Simulation summary

Q: What does HSE06 give for interstitial F in a stack of amorphous HfO2 between TiN(001) electrodes with 5.2 more O per nm² (2.3 Å inside the electrode from interface 1, 8.6×10¹³ per cm²) (remark: one site in one model; the defect moves or rebonds away from this site; only metastable here)?
A: The Bader partial charge of F is -0.89 e.

Task: estimate the r2SCAN result for Heᵢ in iridium in Fm3̄m, #225 (another low-energy configuration, He with 3 neighboring Ir, 1.62 Å from the closest Ir site of the perfect crystal) (remark: not checked against measurements).
Answer: ΔE without ZPE vs. the lowest-energy r2SCAN site (He next to 4 Ir) 0.03 eV

Q: What does r2SCAN give for polar orthorhombic (Pca21) ZrO2 with Gd on 3.12% of the cation sites and Ta on 3.12% of the cation sites (stress-free, one quasi-random Zr30GdTaO64 cell, single domain, axis 1 the long one and 3 along the polarization as counted from fluorite) (remark: not checked against measurements)?
A: The elastic stiffness constant C11 is 341 GPa, the elastic stiffness constant C22 is 382 GPa, the elastic stiffness constant C33 is 373 GPa, the elastic stiffness constant C23 is 125 GPa, the elastic stiffness constant C13 is 99 GPa and the elastic stiffness constant C12 is 131 GPa.

Task: estimate the harmonic transition-state theory on optB88-vdW//rev-vdW-DF2 result for the process MoO₂(NH₃)Cl(a) → MoO₂(HCl)(NH₂)(a) on a β-Mo₂N(001) slab terminated by Mo/N (remark: the same calculation in rev-vdW-DF2 missed its lab check on barriers; only an estimate, as no saddle converged).
Answer: base-10 logarithm of the forward reaction rate constant in s⁻¹ at 200 °C -2.5, base-10 logarithm of the forward reaction rate constant in s⁻¹ at 300 °C 0.3 and base-10 logarithm of the forward reaction rate constant in s⁻¹ at 400 °C 2.3